With SCAN+rVV10, we obtain for substitutional Pb on the Sn site (PbSn) in MgTi4SnC2 (P-6m2) (substituted fraction x = 1/4) a density of states within about 0.4 eV of the Fermi energy of 0.530 states/eV per atom.